[harmonic transition-state theory on rev-vdW-DF2] CH₃OH* → CH₃* + OH* on Mo(110) precovered with 8.0 O atoms/nm², supercell area of 1.12 nm² (remark: this method missed its lab check on clean surfaces' barriers): log10 of the forward rate constant in s⁻¹ at 200 °C = 2.7, log10 of the forward rate constant in s⁻¹ at 300 °C = 4.7, log10 of the forward rate constant in s⁻¹ at 400 °C = 6.1, log10 of the reverse reaction rate per site in s⁻¹ at unit coverages and 300 °C = -6.8
[harmonic transition-state theory on rev-vdW-DF2] Rh(CH₂CHCH₂)₂ + O → Rh(CH₂CHCH₂) + CH₂CH(CH₂)O reaction with all species adsorbed on Rh(100) (remark: this method missed its lab check on barriers; only an estimate, as no saddle converged): common logarithm of the rate constant of the forward reaction in s⁻¹ per site, at 200 °C and unit coverages = -0.7, common logarithm of the rate constant of the forward reaction in s⁻¹ per site, at 300 °C and unit coverages = 1.6, common logarithm of the rate constant of the forward reaction in s⁻¹ per site, at 400 °C and unit coverages = 3.1, log10 of the reverse reaction rate per site in s⁻¹ at unit coverages and 300 °C = 8.1
[harmonic transition-state theory on RPBE//rev-vdW-DF2] reaction Ir(cod)(Cp)* → Ir(cyclo[CCHCHCHCH])(cod)* + H* on Ir(111) precovered with 5.6 CO per nm², 1.61 nm² cell, cod: 1,5-cyclooctadiene (remark: the barrier may be too low, as DFT didn't follow the whole path; may be too fast, as any rise to the separated fragments isn't counted; the reactant is unbound in this method, so this means little): log10 of the forward rate constant in s⁻¹ at 200 °C = 9.0, log10 of the forward rate constant in s⁻¹ at 300 °C = 9.6, log10 of the forward rate constant in s⁻¹ at 400 °C = 10.0
[harmonic transition-state theory on r2SCAN+rVV10//rev-vdW-DF2] NH₃* dissociation to NH₂* and H* on the PhEt-covered Ru(101̄5) surface (1.8 PhEt/nm²), 1.69 nm² cell, PhEt: ethylbenzene (remark: the same calculation in rev-vdW-DF2 missed its lab check on clean surfaces' barriers): log10 of the forward rate constant in s⁻¹ at 200 °C = 4.0, log10 of the forward rate constant in s⁻¹ at 300 °C = 5.6, log10 of the forward rate constant in s⁻¹ at 400 °C = 6.8, log10 of the reverse reaction rate per site in s⁻¹ at unit coverages and 300 °C = -2.5